first intermediate (INT1) of NH3-promoted hydrolytic Si–N scission in the SiN_x model cluster Si(NH2)2F-NHSiH3 in water, 3 further explicit waters, etchant at 1 mol/L, associative path; at this point: adduct by B3LYP-D4/C-PCM => Si–N distance to the leaving group 1.753 Å, Si–O distance to the incoming group 1.782 Å, angle between the newly formed bond and the leaving-group bond 93 degrees